We ran a collision-limit estimate on r²SCAN-D4//PBE0-D3(BJ) on the gas-phase reaction Fe(CO)4(NMe3) → Fe(CO)3(NMe3) + CO (remark: not checked against measurements; a ground state's spin is unsure) and found that its upper bound on log10(k∞/s⁻¹) at 200 °C is 3.9, its upper bound on log10(k∞/s⁻¹) at 300 °C is 6.7 and its upper bound on log10(k∞/s⁻¹) at 400 °C is 8.6.